vdW-DF2 gives a (11-20) slab of Sc2MgSe (space group R-3m) (d_slab = 9.0 Å) an electron work function of 3.58 eV.